crystal, symmetry, functional, net magnetic moment μ [μB per atom]
VHf2N4, C2/m, r2SCAN+rVV10, 0.00
YCu2, Imma, DFT-r2SCAN, 0.00